Simulation summary

Within HSE06 + SOC, Al5C3N (space group P6_3mc, #186) is found to have a undoped Seebeck coefficient (a, 900 K) of -581 μV/K.